Computed values

crystal  method  remark  result
single Zn adatom at an A step (with a square microfacet) of Ag(111)  r2SCAN+rVV10  this method missed its lab check on barriers  hopping barrier on the upper terrace 0.069 eV; hopping barrier along the step's foot 0.308 eV; Ehrlich-Schwoebel barrier by a hop (descent saddle less terrace saddle) 0.115 eV; barrier for descending the step by exchange, from its upper edge 0.209 eV; Ehrlich-Schwoebel barrier by exchange (descent saddle less terrace saddle) 0.142 eV
a single Ru adatom at a close-packed step of Au(100)  RPBE  the same calculation in r2SCAN+rVV10 missed its lab check on barriers; the adatom is metastable, as it's lower once it enters or rearranges the surface  hopping barrier on the upper terrace 1.050 eV; barrier for descending the step by a hop, from its upper edge 1.218 eV; Ehrlich-Schwoebel barrier by a hop (descent saddle less terrace saddle) 0.173 eV; barrier for descending the step by exchange, from its upper edge 0.080 eV; Ehrlich-Schwoebel barrier by exchange (descent saddle less terrace saddle) -0.965 eV